HSE06+BSE run on Ca1 F8 Mg3 in Immm (remark: doubtful: differences from other cells or methods may come from unequal k-meshes, smearings or other settings) finished: electron–hole binding energy of the lowest direct excitonic state = 1.738 eV, optical gap (lowest bright exciton) = 7.655 eV
HSE06+BSE run on As1 Ir1 Te1 in Pca2_1, (010) surface plane, 6.2 Å thick film finished: electron–hole binding energy of the lowest direct excitonic state = 0.385 eV, optical gap (lowest bright exciton) = 1.145 eV